[HSE06] Rh2CoSe2S2 in Imma, orthorhombic (remark: doubtful: it includes the strain energy of another functional's geometry): energy of mixing from CoRh2S4 and CoRh2Se4 in the Fd-3m structure = 6.775 meV/atom